First-principles data

With DFT-r2SCAN, we obtain for YbPd2Pt in P4/mmm a formation energy referenced to the Pm3̄m phases of YbPt₃ and YbPd₃ of -11.09 meV atom⁻¹.